Bi2NaO6Ta [R3]; DFT-r2SCAN; electron effective mass m*: 0.99 m0